First-principles data

When RuRbBr6 [#166] (gap: HSE06, wavelength: 589, thickness: 500) is calculated with an independent-particle absorption spectrum (r²SCAN+rVV10, shifted to HSE06's gap), the theoretical absorption onset offset E_onset − E_g is 0.25 eV, the difference in optical absorption threshold between polarizations is 0.11 eV, the α at λ = 589 nm is 26.55 per μm, the photovoltaic efficiency limit for an absorber thickness of 500 nm is 21.5 %, the index of refraction at 589 nm is 1.97 and the birefringence (λ = 589 nm) is 0.594.

When Co2Na5F12 [#1] (gap: own, wavelength: 589, thickness: 500) is calculated with r²SCAN+U, the theoretical absorption onset offset E_onset − E_g is 0.13 eV, the theoretical Kane energy E_P of the lowest direct interband transition is 0.00 eV, the α at λ = 589 nm is 0.00 per μm, the photovoltaic efficiency limit for an absorber thickness of 500 nm is 12.7 %, the index of refraction at 589 nm is 1.66 and the birefringence (λ = 589 nm) is 0.083.

We ran an independent-particle absorption spectrum (r²SCAN+rVV10, shifted to HSE06's gap) on Bi3Cs5B2S10 [#10] (gap: HSE06, wavelength: 589, thickness: 500) and found that its theoretical absorption onset offset E_onset − E_g is 0.23 eV, its difference in optical absorption threshold between polarizations is 0.31 eV, its α at λ = 589 nm is 0.00 per μm and its photovoltaic efficiency limit for an absorber thickness of 500 nm is 13.4 %.

When double perovskite WZnSr2O6 [#14] (gap: HSE06, wavelength: 589, thickness: 500) is calculated with an independent-particle absorption spectrum (r²SCAN, shifted to HSE06's gap), the theoretical absorption onset offset E_onset − E_g is 0.20 eV, the difference in optical absorption threshold between polarizations is 0.07 eV, the α at λ = 589 nm is 0.00 per μm, the photovoltaic efficiency limit for an absorber thickness of 500 nm is 0.0 %, the index of refraction at 589 nm is 2.14 and the birefringence (λ = 589 nm) is 0.008.

We ran an independent-particle absorption spectrum (r²SCAN, shifted to HSE06's gap) on NaTl2LuF6 [C2/m] (gap: HSE06, wavelength: 589, thickness: 500) and found that its theoretical absorption onset offset E_onset − E_g is 0.02 eV, its difference in optical absorption threshold between polarizations is 0.15 eV, its α at λ = 589 nm is 0.00 per μm, its photovoltaic efficiency limit for an absorber thickness of 500 nm is 0.0 %, its index of refraction at 589 nm is 1.74 and its birefringence (λ = 589 nm) is 0.002.